Q: What does a constant relaxation time in r2SCAN with spin-orbit coupling give for SmH3 (I4/mmm) (temperature: 600, doping: 20)?
A: The Seebeck coefficient at 600 K and an electron concentration of 10²⁰ cm⁻³ in the constant relaxation time approximation is -191 uV/K and the S (p-type, 10²⁰ cm⁻³, 600 K, constant τ) is 144 uV/K.